DFT results

Formula & Space group & Case & Theory & Remark & Result \\
\hline
ZrCu2Zn & Fm-3m, #225 & - & anisotropic Eliashberg theory in PBEsol & - & superconducting transition temperature from anisotropic Eliashberg theory 0.0 K \\
GeSeS & I212121, #24 & - & r2SCAN+rVV10 & - & atomic volume 25 A^3/atom \\
Ga3VO7 & R3m, #160 & - & DFT-r2SCAN & - & lattice contribution to the thermal conductivity along a at 300 K (Boltzmann transport, r2SCAN functional) 4.24 W/m·K; κ_L along b at 300 K (r2SCAN, phonon BTE) 4.24 W/m·K; c-axis phonon thermal conductivity κ_ph at T = 300 K (Boltzmann transport equation, r²SCAN meta-GGA) 3.92 W/m·K; phonon MFP at 50% of cumulative κ_L at 300 K from the Boltzmann transport equation with r2SCAN 22.1 nm; isotopically pure average lattice thermal conductivity at 300 K (r2SCAN, BTE) 4.15 W/m·K; four-phonon contribution to the total scattering rate of heat-carrying phonons at 300 K (BTE, r2SCAN) 30.0 % \\
CaSc3AsSe3 & Pm-3m, #221 & wavelength: 555, thickness: 200 & PBEsol, for the best-conducting or the mean polarisation & above a zero of ε1 at 1.46 eV that is too damped to count & energy of the lowest-lying plasmon mode for the most conducting or the mean polarization 16.99 eV \\
CdGaSbTe & R3m, #160 & temperature: 300, grain: 20 & DFT-r2SCAN & - & c-axis phonon thermal conductivity κ_ph at T = 300 K (Boltzmann transport equation, r²SCAN meta-GGA) 6.42 W/m·K \\
AgAsSe2 & R-3m, #166 & start: PBEsol & G₀W₀@PBEsol & - & G0W0/PBEsol hot-electron lifetime at 2 eV 11.8 fs; electron inelastic mean free path at 2 eV (G0W0 on top of PBEsol) 8.5 nm; hole lifetime at 2 eV (G0W0 on PBEsol) 10.1 fs; hole inelastic mean free path at 2 eV (G0W0 on top of PBEsol) 7.4 nm; electron inelastic mean free path at 5 eV (G0W0 on top of PBEsol) 1.8 nm \\
La4BiTe7 & P-42m & - & r2SCAN+rVV10 & - & magnetic moment per atom 0.0 μB per atom \\
LiTbS2 & R-3m, #166 & (0001) surface & DFT-r2SCAN & may be polar & E_surf 1.3 J m⁻² \\